Simulation summary

## orthorhombic Cs2 Cu2 S1 Se1 (No. 38), (010)-oriented surface, film thickness 10.7 Å
r2SCAN results
calculated smallest direct gap: 1.196 eV

## rhombohedral Li2HfCl6 (lithium hafnium chloride) (No. 148)
LDA results
calculated smallest direct gap: 4.002 eV

## tetragonal Cd1 S3 Se2 Zn4 (No. 119), (100)-oriented surface, film thickness 3.9 Å
r2SCAN results
calculated smallest direct gap: 2.478 eV

## trigonal As2 La1 Li3 (No. 164)
HSE06 results
calculated smallest direct gap: 1.362 eV